DFT results

TaWN₂ in P6̄m2 by DFT-r2SCAN => bulk modulus 379 GPa
Ta₆C₃N in R3, (011̄2) surface by DFT-r2SCAN => surface energy 2.61 J/m²
Zr₅Sb₄ in P6₃/mcm, (0001) surface, slab: large by DFT-r2SCAN => adsorption energy of H by r2SCAN -0.96 eV
Ag₂ZnSiTe₄ in I4̄2m, (110) surface by DFT-r2SCAN (remark: on (110), next to Ag, Te and Zn) => energy of H2's fragments side by side in r2SCAN 0.13 eV
Ba₂In₅P₅ in Pnma by r2SCAN+rVV10 => formation energy -0.70 eV per atom
PbNi7B16O32 in C2 by r2SCAN+U => density 4.79 g/cm³, energy above competing phases 61 meV/atom
Gd₂Zr₂N₃ in C2/m, neutral N vacancy (V_N) by DFT-r2SCAN => change of the net moment by a vacancy 0.00 μB
Sb₁₆Te₃ in R3̄m by r2SCAN+D4 => formation energy -0.03 eV per atom
Nb3SiC in Cmcm, interstitial He by DFT-r2SCAN => binding energy of one added He atom -4.09 eV, volume that one added He atom takes up 5.0 Å³, change of the cell's net moment with one He atom added 0.00 μB
TlLu7Y8O16(O2)8 in Cm by DFT-r2SCAN => shear modulus 68 GPa, Young's modulus 179 GPa
Fe₃CrV₄O₁₆ in C2 by r2SCAN+U => largest atomic moment 3.94 μB, magnetisation 0.00 T, lead of parallel spins over the best other order -14 meV per magnetic atom
Ca₃Co₁₆VO₃₂ in P1 by r2SCAN+U => volume 11.1 Å³ per atom
Lu₆Cu₂₃ in Fm3̄m by DFT-r2SCAN => volume 14.5 Å³ per atom
Li₃Cu₄ in R3 by DFT-r2SCAN => density 5.32 g/cm³, energy above competing phases 41 meV/atom, cohesive energy 2.90 eV/atom, states at Fermi level 0.28 per eV per atom
LiIn₂PSe₂ in I4̄m2, (001) surface by r2SCAN+rVV10 => ionization potential 4.82 eV
CsSmS₂ in R3̄m by DFT-HSE06 (remark: 4f levels left out) => theoretical least direct gap 3.49 eV, theoretical band gap with spin-orbit coupling 2.93 eV
InGaO2 in R32, (10-11) surface by r2SCAN+rVV10 => surface energy 0.71 J/m²
Ti3W in P21/m, (001) surface by DFT-r2SCAN (remark: on (001), O next to Ti, H to Ti and W) => barrier to splitting adsorbed H2O in r2SCAN 0.24 eV, energy of H2O's fragments side by side in r2SCAN -2.64 eV, transition-state energy for splitting H2O in r2SCAN -0.617 eV
Sc₃O₄ in Cmmm by r2SCAN+rVV10 => volume 12.0 Å³ per atom
AgZn₂O(BO₃) in P2₁/c by DFT-HSE06 => theoretical band gap 2.67 eV
Rb₂PbO₂ in P1̄ by DFT-r2SCAN => density 5.39 g/cm³, energy above competing phases -14 meV/atom, cohesive energy 3.37 eV/atom
CePd₇Au₄ in P1̄, (001) surface by RPBE => surface energy 0.64 J/m²
AgMg₂GaS₄ in I4̄2m, neutral Ag vacancy (V_Ag), Ag-rich by r2SCAN+rVV10 => formation energy 1.63 eV
orthorhombic perovskite lanthanum gallate by DFT-HSE06 => complexity factor of the electrons in HSE06 1, electron mass in HSE06, in the lightest direction 0.39 mₑ, electron mass in HSE06, in the heaviest direction 0.56 mₑ, least vertical distance from the electrons' band to the next, near its edge, in HSE06 0.69 eV, assured complexity factor of the electrons in HSE06 1, assured density-of-states mass of the electrons in HSE06 0.47 mₑ
CrNi₁₅Sb₄ in P4/mmm, (115) surface by DFT-r2SCAN => adsorption energy of H by r2SCAN -0.90 eV, adsorption energy of CO by r2SCAN -2.144 eV, adsorption energy of H less that of CO by r2SCAN 1.25 eV
alpha-quartz-type gallium orthoarsenate in P3₁21 by HSE06 with spin-orbit coupling where it matters, over all directions => mean electron effective mass 0.44 electron masses
β-NaFeO2-type lithium indium sulfide by DFT-r2SCAN => formation energy -1.14 eV per atom
Y₂PtSn in Fm3̄m by DFT-r2SCAN => volume 24.0 Å³ per atom
Ga₁₄AlCrO₂₄ in P1 by DFT-r2SCAN => density 5.73 g/cm³, energy above competing phases 2 meV/atom, cohesive energy 5.06 eV/atom
SrInAs in Pnma, (001) surface by DFT-r2SCAN (remark: on (001), next to As, In and Sr) => barrier to splitting adsorbed N2 in r2SCAN 3.55 eV, barrier to splitting gaseous N2 in r2SCAN 3.31 eV, energy of N2's fragments side by side in r2SCAN 1.74 eV, transition-state energy for splitting N2 in r2SCAN 3.314 eV
MgGa₂GeN₄ in I4̄2m by DFT-HSE06 => theoretical least direct gap 3.43 eV
K2PtCl6-type rubidium hexachlorozirconate by r2SCAN+rVV10 => bulk modulus 18 GPa